At the HSE06 level, a (001) slab of piemontite (Ca2MnAl2Si3O12(OH)) (a half layer of Al termination above CaO, from the bulk band edges) shows an electron affinity of 3.32 eV.
According to r2SCAN, the (001) surface of RbEr2Cu3S5 (Cmcm) (ending in RbCuS over S, from the bulk band edges) (remark: 4f levels left out) has an electron affinity of 2.11 eV.